one H atom on free-standing monolayer h-BN with a six-atom hole (one ring) whose 6 rim atoms each carry one H, permeation TS by r2SCAN+rVV10 (remark: a lower path may be missing; changing places with one of the sheet's atoms may be far easier; changing places with one of the sheet's atoms is probably far easier) → frozen-sheet ν̃_harm of the highest guest mode 414 1/cm, 2nd highest harmonic normal-mode frequency of the guest with all host atoms fixed 354 1/cm, ν̃ of the 3rd highest guest mode (rigid sheet, harmonic, imaginary as negative) -282 1/cm